First-principles data

adsorbate-free Pt(100), recoil ejection of Pt from the surface, outermost platinum atom, bonded to 8 Pt neighbors in the surface, launched outward along the normal with 7.418 eV, 1.23 nm² surface cell at 0 K, one trajectory
functional: r²SCAN molecular dynamics
local magnetic moment in the atomic spheres of the Pt at 214.26 fs: 1.37 Bohr magnetons
local magnetic moment in the atomic spheres of the Pt at 286.26 fs: 1.50 Bohr magnetons